Compound  Space group  System  Method  Remark  ²⁵Mg principal hyperfine coupling constant of smallest magnitude [MHz]  ²⁵Mg A-tensor eigenvalue ranked second by absolute value [MHz]  ²⁵Mg principal hyperfine coupling constant of largest magnitude [MHz]
wurtzite AlN  P63mc  Mg on Al's site next to a vacancy of N, charge -1, spin 1/2, about Cs symmetry, nucleus: Mg with 3 N at 2.03 to 2.07 Å, part of the defect, 3.0 Å from the atom with the most spin  HSE06  the isotropic part lacks core polarization  -0.99  1.16  1.39
anatase (TiO<sub>2</sub>)  -  magnesium at the titanium position neighboring nitrogen at the oxygen position, charge 0, spin 1/2, about Cs symmetry, nucleus: Mg with 5 O at 1.95 to 2.09 Å, part of the defect, 2.71 Å from the atom with the most spin  HSE06  the isotropic part lacks core polarization  -0.20  0.25  0.28